DFT results

We ran DFT-HSE06 on AuPdCa2 [No. 65] and found that its calculated band gap is 0.00 eV.